Simulation summary

- LaCr2CmO6 [Pmc21]: HSE06 calculated smallest direct gap 4.40 eV, calculated electronic band gap E$_g$ with SOC included 4.28 eV
- Cs$_4$H$_2$S [I-42d]: HSE06 calculated smallest direct gap 3.77 eV, calculated electronic band gap E$_g$ with SOC included 3.61 eV
- AlTe (aluminium monotelluride) [Fmm2]: HSE06 calculated smallest direct gap 2.50 eV, calculated electronic band gap E$_g$ with SOC included 1.41 eV, calculated E$_g$^dir (with SOC) 2.42 eV
- SrFe3(CO3)4 [R3]: HSE06 calculated smallest direct gap 3.82 eV
- FeTlKCl$_5$ [C2/c]: HSE06 calculated smallest direct gap 2.75 eV, calculated electronic band gap E$_g$ with SOC included 2.72 eV
- NpHgBa$_2$S$_6$ [P2$_1$/c]: r2SCAN+rVV10 calculated smallest direct gap 0.87 eV, calculated electronic band gap E$_g$ with SOC included 0.75 eV
- Fe$_2$NaFrCl$_8$ [C2/m]: HSE06 calculated smallest direct gap 3.67 eV, calculated electronic band gap E$_g$ with SOC included 3.61 eV
- CsRbGeI4 [I4mm]: HSE06 calculated smallest direct gap 1.31 eV, calculated electronic band gap E$_g$ with SOC included 1.17 eV, calculated E$_g$^dir (with SOC) 1.17 eV
- MgSbO$_2$Br [P2$_1$/m]: HSE06 calculated smallest direct gap 4.12 eV, calculated electronic band gap E$_g$ with SOC included 3.70 eV, calculated E$_g$^dir (with SOC) 4.06 eV
- BaNbO$_6$As [P2$_1$/c]: HSE06 calculated smallest direct gap 5.30 eV, calculated electronic band gap E$_g$ with SOC included 5.27 eV
- In2O3 [Pbca]: GW (G0W0@r2SCAN) calculated smallest direct gap 2.87 eV, QP renormalization factor Z$_{VBM}$ 0.76, Z$_{CBM}$ 0.83, calculated electronic band gap E$_g$ with SOC included 2.87 eV, calculated E$_g$^dir (with SOC) 2.87 eV; vs observed: In2O3 (Ia-3): band gap = 2.61 eV, band gap = 2.7 eV
- NbIrSr$_2$O$_6$ [Fm-3m]: HSE06 calculated smallest direct gap 3.15 eV, calculated electronic band gap E$_g$ with SOC included 2.82 eV, calculated E$_g$^dir (with SOC) 2.97 eV